| formula | system | theory | remark | maximum ALD window temperature in a 50–400 °C scan [°C] |
|---|---|---|---|---|
| Ru(DMBD)(CO)3/O2 thermal ALD of Ru on Ru(0001) with an additional H2 pulse at the end of each cycle | doses: 10 Pa for 2 s then 100 Pa for 10 s then 100 Pa for 10 s, with 5 s purges, dmbd: 2,3-dimethylbutadiene | a mean-field microkinetic model on rev-vdW-DF2 (worse than guessing on published processes) | this model missed its lab check; the model has no sink for the precursor's carbon, so any that stays limits growth; no sign that the precursor is stable; rests on which adsorbates are assumed to crowd each other; the precursor may go on decomposing, so the real window may end far lower; the film may be impure | 400 |
| ABC-type thermal ALD of Rh on Rh(111) (A = Rh(CH2CHCH2)3, B = O2, C = NH3) | doses: 10 Pa for 2 s then 100 Pa for 10 s then 100 Pa for 10 s, with 5 s purges | a mean-field microkinetic model on r²SCAN+rVV10//rev-vdW-DF2 (worse than guessing on published processes) | this model missed its lab check; the model has no sink for the precursor's carbon, so any that stays limits growth; no sign that the precursor is stable; the slab's lower magnetic state isn't used | 400 |